DFT results

Cd$_{2}$CuC$_{10}$N$_{4}$O$_{8}$H$_{14}$Cl$_{4}$ (P$\bar{1}$) / PET-OMat-S (machine-learned potential) / incompressibility: 15 GPa
K2NaSbO4 (I-4) / LDA (VWN) / calculated bandgap: 2.6 eV
Rb2MgBr2Cl2 (I4/mmm) / r2SCAN+SOC / volume per atom: 31 Å3/atom
K$_{4}$ThS$_{4}$ (C2/m) / GGA-PBEsol / electron band mass: 0.57 m0